Simulation summary

- AgCrTe2 (space group R3m): r2SCAN+rVV10 Néel transition temperature 106 K, mean-field ordering temperature 335 K, T$_{CW}$ 335 K, magnon bandwidth W 92 meV
- Cu2HfSeS2 (space group C2/m): r2SCAN electron density-of-states effective mass 0.93 m_0, conduction-band effective DOS at 300 K 2.2e+19 per cm³, splitting between the lowest and second-lowest conduction bands 0.61 eV, hole effective mass m$_h$* 1.4 m_0, m*$_{DOS}$,h 3.5 m_0, effective DOS N$_v$ (T = 300 K) 1.7e+20 per cm³
- Sc$_6$Ge$_2$BiTe$_3$ (space group No. 12): r2SCAN V$_{zz}$ at the Ge nucleus -1.04 ×10²¹ V/m², Ge quadrupolar asymmetry parameter η$_Q$ 0.67, magnitude of e²qQ/h at the Ge site 4.92 MHz, Ge NQR frequency ν$_{NQR}$ (highest line) 0.790 MHz, V$_{zz}$ at the Bi nucleus 4.12 ×10²¹ V/m², Bi quadrupolar asymmetry parameter η$_Q$ 0.05
- FER-type zeolite silicon(IV) oxide (space group No. 71): r2SCAN conduction-band effective mass 0.65 m_0 [measured: SiO2 (amorphous): electron mass = 0.5 m_e (film, tunnelling effective mass, thermally grown thin oxide, Fowler-Nordheim tunnelling)]
- Tl$_4$SF$_2$ (space group No. 63): r2SCAN+rVV10 E$_{hull}$ 68 meV/atom, cohesion energy 3.23 eV atom⁻¹, ρ$_{calc}$ 8.69 g cm⁻³, formation energy with SOC -1.106 eV atom⁻¹
- La$_4$Ir$_3$Ga (space group No. 25): r2SCAN real part of the relative permittivity at 633 nm 1.8, optical dielectric constant (imaginary part, 633 nm) 24
- Co2Si (space group Pnma): r2SCAN net magnetization 0.51 Bohr magnetons per atom
- Sr$_2$AuAl$_7$ (space group No. 99): r2SCAN DOS at the Fermi level 0.26 per eV per atom
- Zn$_3$Al$_2$SeS$_5$ (space group No. 146): r2SCAN theoretical E$_{gap}$ 2.90 eV
- HfV2O6 (space group Cm): HSE06 highest V on-site moment magnitude within atom-centered spheres 0.76 μ_B
- MgPdCuZn (space group No. 216): r2SCAN Im ε$_{inter}$ at ħω = 3 eV 5.7, Im ε$_{inter}$ at ħω = 5 eV 5.2
- TlAgNpBr6 (space group P-31c): r2SCAN+rVV10 electron density-of-states effective mass 13 m_0, conduction-band effective DOS at 300 K 1.1e+21 per cm³, energy separation to the next conduction band of the same spin 0.00 eV, energy of the opposite-spin conduction band minimum above the CBM 0.64 eV, hole effective mass m$_h$* 1.6 m_0, m*$_{DOS}$,h 1.6 m_0